{"formula": "Ba₂Au", "sg": "I4/mcm", "case": "neutral vacancy on the gold sublattice, supercell of 24 atoms", "xc": "r2SCAN meta-GGA", "D(E) averaged from about 0.4 eV below to about 0.4 eV above E_F [states/eV per atom]": 0.977}
{"formula": "Ca₂Al₃Si₄", "sg": "P2₁", "case": "neutral vacancy on the aluminum sublattice (7-fold site), 36-site supercell, all Δμ = 0 relative to the elemental phases", "xc": "r2SCAN+D4", "remark": "doubtful", "E_form [eV]": -0.22}
{"formula": "(110) Sc₃ZnAl₂ surface", "sg": "P4/mmm", "case": "9.3 Å thick film", "xc": "N12", "WF [eV]": 3.47}
{"formula": "BeAs₂", "sg": "C2/c", "xc": "LAK", "remark": "doubtful: it includes the strain energy of another functional's geometry", "E_form [eV atom⁻¹]": -0.21}
{"formula": "Cd₂Zn₄S₃Se₃", "sg": "Pm", "case": "indium on the zinc site (site 1 of 4), 1 out of 8", "xc": "DFT (PBEsol)", "substitutional energy [eV]": 1.36}
{"formula": "Ba₂SnSiGe₂", "sg": "Pc", "xc": "DFT (PBEsol)", "volume per atom [A^3/atom]": 28.5}
{"formula": "ordered CdSe₀.₃₇₅Te₀.₆₂₅", "sg": "Cm", "case": "neutral vacancy on the cadmium sublattice (site 4 of 5), 32-site supercell, all Δμ = 0 relative to the elemental phases", "xc": "PET-OMat-S (machine-learned potential)", "E_form [eV]": 2.45}
{"formula": "YIn6", "case": "(100) film, about 10 Å thick", "xc": "DFT (PBEsol)", "computed bandgap [eV]": 0.00}
{"formula": "MoCu", "sg": "P4/mmm", "xc": "DFT-LDA", "D(E) averaged from about 0.2 eV below to about 0.2 eV above E_F [states/eV per atom]": 0.664, "average v_F [10⁵ m/s]": 5.877}
{"formula": "AuAlS₂", "sg": "Ibam", "xc": "vdW-DF2", "direction-averaged hole mass m_h (harmonic mean) [m0]": 0.390, "G_VRH [GPa]": 13.69, "E_Hill [GPa]": 34.68, "Voigt-Reuss-Hill Poisson ratio ν_VRH": 0.266}
{"formula": "InGa₄Al₃Se₈", "sg": "P3m1", "case": "silicon on the aluminum site (site 1 of 3), 1 out of 12", "xc": "PET-OMat-S+D3(BJ) (machine-learned potential)", "substitutional energy [eV]": 1.65}
{"formula": "BaInTaO5", "case": "(110) film, about 11 Å thick (on the ordered crystal's own axes)", "xc": "HISS", "electron affinity χ [eV]": 2.04}
{"formula": "(001) AuCu₃In surface", "sg": "Imma", "case": "19.1 Å thick film", "xc": "HSE06 hybrid DFT", "computed bandgap [eV]": 0.00}
{"formula": "Ga₅AlAs₅Sb", "sg": "Pm", "case": "neutral antisite aluminum on the gallium sublattice (site 1 of 5), supercell of 24 atoms", "xc": "HLE16", "computed largest spacing between adjacent energy levels near the Fermi level [eV]": 0.547, "computed HOMO-LUMO gap [eV]": 0.547}
{"formula": "RuPt₉Pd₂", "sg": "P4/mmm", "case": "copper on the platinum site (site 1 of 4), 1 out of 18", "xc": "HSE06 hybrid DFT", "D(E) averaged from about 0.4 eV below to about 0.4 eV above E_F [states/eV per atom]": 0.938}
{"formula": "(0001) Ca₃Mg₄Y₂ surface", "sg": "P3̄m1", "case": "10.2 Å thick film", "xc": "r2SCAN+SOC", "remark": "doubtful", "D(E) averaged from about 0.2 eV below to about 0.2 eV above E_F [states/eV per atom]": 0.981}
{"formula": "(101̄1) Ta₂W surface", "sg": "P3̄m1", "case": "9.2 Å thick film", "xc": "optB88-vdW", "remark": "doubtful: it includes the strain energy of another functional's geometry", "surface formation energy [J/m2]": 3.39}
{"formula": "MnPt₃O₈", "sg": "R3̄m", "case": "2D form, thickness 1 layer", "xc": "r2SCAN+rVV10", "remark": "not the ground state", "E_form [eV atom⁻¹]": -0.85}
{"formula": "SrMgSe₂", "sg": "R3̄m", "xc": "r2SCAN meta-GGA", "computed lowest direct band-gap energy E_dir [eV]": 3.031}
{"formula": "Ba₂LaRuS₃O₃", "sg": "Fmm2", "xc": "HSE06 hybrid DFT", "largest on-site spin moment [μB]": 1.698}
{"formula": "(001) Al₄Si surface", "sg": "I4/m", "case": "14.1 Å thick film", "xc": "r2SCAN meta-GGA", "WF [eV]": 4.28}
{"formula": "ScTeI", "sg": "Pmmn", "xc": "HISS", "computed bandgap [eV]": 1.81}
{"formula": "CdSn₇O₈", "sg": "Pmm2", "case": "2D form, thickness 1 layer", "xc": "DFT-LDA", "remark": "doubtful", "electron affinity χ [eV]": 3.45}
{"formula": "BaMgSi", "sg": "Pnma", "case": "(010) surface, 4.8 Å film", "xc": "DFT (PBEsol)", "avg. NN distance r_NN [Å]": 2.765, "film thickness measured between the outermost atomic centers [Å]": 3.304, "shortest interatomic distance d_min [Å]": 2.543}